Simulation summary

According to DFT-r2SCAN, Sc2ZrCo9 (R-3m) has a ρλ along the worst axis of 15.0 ×10⁻¹⁶ Ω m² and a current spin polarization of 57 %.

According to DFT-r2SCAN, Ni15GaSi4 (P4/mmm) has a ρλ along the worst axis of 38.6 ×10⁻¹⁶ Ω m² and a current spin polarization of 15 %.

According to DFT-r2SCAN, Zr3GeN2 (P63/mmc) has a ρλ along the worst axis of 19.7 ×10⁻¹⁶ Ω m².

According to DFT-r2SCAN, YPt3Si (I4mm) has a ρλ along the worst axis of 17.2 ×10⁻¹⁶ Ω m².

According to r2SCAN+rVV10, CrSb2Se4 (C2/m) has a ρλ along the worst axis of 156 ×10⁻¹⁶ Ω m² and a current spin polarization of 100 %.

At the DFT-r2SCAN level, Ti3CrCo2 (Cmmm) shows a ρλ along the worst axis of 12.5 ×10⁻¹⁶ Ω m² and a current spin polarization of 24 %.

At the DFT-r2SCAN level, Ti6MoGa (P-6m2) shows a ρλ along the worst axis of 18.6 ×10⁻¹⁶ Ω m².

At the DFT-r2SCAN level, Ca2Pt3As (R-3m) shows a ρλ along the worst axis of 19.2 ×10⁻¹⁶ Ω m².

According to r2SCAN+U+rVV10, CuMnI4 (I-4) has a ρλ along the worst axis of 60.2 ×10⁻¹⁶ Ω m² and a current spin polarization of 100 %.

At the DFT-r2SCAN level, Co6GaB2 (Immm) shows a ρλ along the worst axis of 16.4 ×10⁻¹⁶ Ω m² and a current spin polarization of 65 %.

According to DFT-r2SCAN, ordered Hf1.5Zr0.5N (C2/m) has a ρλ along the worst axis of 19.7 ×10⁻¹⁶ Ω m².

According to DFT-r2SCAN, Cr2FeB2 (P4/mbm) has a ρλ along the worst axis of 14.5 ×10⁻¹⁶ Ω m².

At the DFT-r2SCAN level, Ce2UN4 (Pbam) shows a ρλ along the worst axis of 87.0 ×10⁻¹⁶ Ω m² and a current spin polarization of 100 %.

According to DFT-r2SCAN, Ca3Pd3Sn (Cmcm) has a ρλ along the worst axis of 36.8 ×10⁻¹⁶ Ω m².

At the DFT-r2SCAN level, FeIr3 (P4/mmm) shows a ρλ along the worst axis of 11.0 ×10⁻¹⁶ Ω m².

At the DFT-r2SCAN level, Sr3LaMg8 (R3m) shows a ρλ along the worst axis of 24.8 ×10⁻¹⁶ Ω m².

At the DFT-r2SCAN level, LaMgNiCd (Cmc21) shows a ρλ along the worst axis of 32.6 ×10⁻¹⁶ Ω m².

According to DFT-r2SCAN, Ba2AuZn (Amm2) has a ρλ along the worst axis of 33.4 ×10⁻¹⁶ Ω m².

According to DFT-r2SCAN, MgPd3Al9 (C2/m) has a ρλ along the worst axis of 23.9 ×10⁻¹⁶ Ω m².

According to DFT-r2SCAN, Ca2GaSn (Amm2) has a ρλ along the worst axis of 110 ×10⁻¹⁶ Ω m².

According to DFT-r2SCAN, Ti3TcRh2 (P4/mmm) has a ρλ along the worst axis of 19.0 ×10⁻¹⁶ Ω m².

At the DFT-r2SCAN level, IrPt3Ge4 (Pm) shows a ρλ along the worst axis of 29.8 ×10⁻¹⁶ Ω m².

At the DFT-r2SCAN level, Hf3CAs (Cmcm) shows a ρλ along the worst axis of 29.4 ×10⁻¹⁶ Ω m².

According to DFT-r2SCAN, Ti3NbGa2C2 (P3m1) has a ρλ along the worst axis of 36.8 ×10⁻¹⁶ Ω m².